Computed values

the gas-phase dissociation HfMeCl3⁻ → HfMeCl2 + Cl⁻ was studied in ωB97M-V//ωB97X-D3(BJ) (remark: not checked against measurements), where its reaction energy for dissociation at 0 K equals 2.63 eV.
the reaction PS⁻(g) → P(g) + S⁻(g) was studied in ωB97M-V//ωB97X-D3(BJ) (remark: not checked against measurements), where its reaction energy for dissociation at 0 K equals 3.96 eV.
the gas-phase dissociation CH2NHMe⁺ → NHMe⁺ (rearranged) + CH2 (parent molecule: methylaminomethyl radical) was studied in ωB97M-V//ωB97X-D3(BJ) (remark: not checked against measurements), where its reaction energy for dissociation at 0 K equals 4.41 eV.
the dissociation of SnOBr2⁻ into SnBr2⁻ and O in the gas phase was studied in ωB97M-V//ωB97X-D3(BJ) (remark: not checked against measurements), where its reaction energy for dissociation at 0 K equals 3.61 eV.
the gas-phase dissociation BMe2(OSiMe3)⁺ → BMe(OSiMe3) + CH3⁺ was studied in ωB97M-V//ωB97X-D3(BJ) (remark: not checked against measurements), where its reaction energy for dissociation at 0 K equals 5.08 eV.
the reaction MoO2FCl⁺(g) → MoO2Cl(g) + F⁺(g) was studied in ωB97M-V//ωB97X-D3(BJ) (remark: not checked against measurements), where its reaction energy for dissociation at 0 K equals 11.04 eV.
Within ωB97M-V//ωB97X-D3(BJ), the gas-phase dissociation MoO2Me⁻ → Mo(O)Me⁻ + O (remark: not checked against measurements; a ground state's spin is unsure) is found to have a reaction energy for dissociation at 0 K of 7.27 eV.
Within ωB97M-V//ωB97X-D3(BJ), the gas-phase reaction SiOCl(OH)⁻ → SiOCl⁻ + OH (remark: not checked against measurements) is found to have a reaction energy for dissociation at 0 K of 3.17 eV.